rhombohedral Bi$_3$LiO$_6$ in R3 by r²SCAN+rVV10 -> heat of formation -1.34 eV atom⁻¹